Within r²SCAN+rVV10, Ni$_3$Hf$_3$Sb$_4$ [Cm, #8] is found to have a formation enthalpy of -0.6 eV/atom. Within r2SCAN meta-GGA, BaLiBr$_3$ [Ama2, #40] is found to have a mass density of 4.25 g/cm3, a ΔE vs. competing phases of 20 meV atom⁻¹ and an atomisation energy per atom of 3.73 eV/atom.